Simulation summary

Ir₄Mg₃Si (I4/mmm), in the Ir₄Zn₃Si lattice; WC; density of states N(E) averaged over approximately EF ± 0.2 eV 0.327 states/eV per atom